Calculated properties

compound, space group, system, functional, remark, result
"(0001)-oriented wurtzite-phase ZnO, surface-hydroxylated to 5.6 bridging OH groups/nm²", -, "C atom (in C2H5S; bonded to 3 H and C) of the adsorbed product of the step OH* + EtSH → SEt* + H2O, adsorption density 0.92 nm⁻²", r²SCAN ΔSCF on r²SCAN+rVV10 geometries, "its lab check passed, but had no case like this; the slab has an unscreened polarization field; the slab's own field lowers the top's lines by roughly 0.2 eV against the substrate's; the product may have lower forms", "C 1s BE (vs. E_vac of the adsorbate-free surface, one-point calibration to experiment) 288.82 eV"
tetragonal B2Nb2Os, "P4/mnc, tetragonal", relaxed using the r2SCAN functional, r²SCAN, -, ballistic conductance per unit area across the (001) plane 0.424 ×10¹⁵ S/m²; ballistic conductance per unit area across the (100) plane 0.414 ×10¹⁵ S/m²; ballistic conductance per unit area across the (110) plane 0.410 ×10¹⁵ S/m²; ballistic conductance per unit area across the (101) plane 0.432 ×10¹⁵ S/m²; ballistic conductance per unit area across the (111) plane 0.427 ×10¹⁵ S/m²